DFT results

At the LAK on r2SCAN geometries level, an O atom (bonded to 1 In and 3 Zn; 2.85 Å from the defect) at interstitial H (charge -1; as a hydroxyl; nearest metals Zn at 2.4 Å, Zn at 2.5 Å, Ga at 2.5 Å, Zn at 2.9 Å and Zn at 3.1 Å) in InGaZnO4 quenched into the amorphous state at 270 K ps⁻¹ (remark: such values missed their lab check; a learned potential made the glass; metals trap two of the electrons, and in HSE06 such forms are almost never as stable as charge +1) shows an electric quadrupole coupling constant C_Q of the O-17 nucleus of 0.92 MHz.